1. ordered Sn₀.₅Ge₀.₂₅Si₀.₂₅ (space group No. 5), +2.4% axial strain along [100] at fixed cross-section: LAK density of states within about 0.2 eV of the Fermi level 0.009 states/eV per atom, energy relative to the unstrained cell 5.537 meV/atom, uniaxial stress, positive in tension 2.465 GPa
2. BaIr₂Sb₂ (space group No. 139): PBEsol+SOC density of states within about 0.2 eV of the Fermi level 0.555 states/eV per atom
3. SnPt2Se6 (space group P-3m1), +1.5% biaxial strain in the (0001) plane, other dimensions held: rVV10 (remark: without LO-TO splitting) top optical phonon 220 cm⁻¹
4. Cu₂TeF₆ (space group No. 162): rSCAN calculated smallest direct gap 1.008 eV
5. ScPtPd2 (space group P4/mmm): HSE elastic Debye temperature 329.9 K
6. TiWIr₆ (space group No. 123): GGA-PBEsol (remark: without LO-TO splitting) top optical phonon 233 cm⁻¹
7. Cd3ZnS4 (space group P-43m), at 6 GPa: GGA-PBEsol volume 21.6 Å³ per atom
8. Sc₅InGaN₇ (space group No. 160): r²SCAN (remark: doubtful) lattice thermal conductivity along the c axis at 300 K 5.516 W/(m K)
9. AuRhCu₂ (space group No. 123): HISS (remark: doubtful: it relaxed to a cell whose proportions differ from the given one's by over 8%) bulk modulus 168 GPa
10. ScRhH₆ (space group No. 166): r²SCAN density 4.369 g/cm³, mean distance to the nearest neighbour 1.712 Å, lattice constant a 4.208 Å, lattice constant c 11.45 Å, mean distance from the Sc site to its 12 nearest neighbours 2.308 Å
11. Ag₃CuCl₄ (space group No. 121): PBEsol+U mean electron mass 0.28 electron masses
12. IrRhZnSi (space group F-43m): HSE (remark: without LO-TO splitting) top optical phonon 256 cm⁻¹